First-principles data

When the gas-phase reaction SbH2(SH) → SbH2 + SH is calculated with PBE0-D3(BJ), the interatomic distance from antimony to the sulfur atom of the leaving ligand in the reactant is 2.426 Å, the cumulative Wiberg-Mayer bond order of the leaving ligand to the remaining fragment is 0.96, the relaxed bond force constant k_relaxed for the bond that dissociates is 186 N/m, the net Bader charge on the leaving group in the reactant is -0.41 e and the ΔE_elec for dissociation into unrelaxed fragments is 263 kJ mol⁻¹.